Simulation summary

MS2 predicts that CsCl-type AgLa has a formation enthalpy of -0.22 eV atom⁻¹.
PBE+D3 predicts that Tl-2212 (TBCCO-2212) has a formation enthalpy of -1.57 eV atom⁻¹.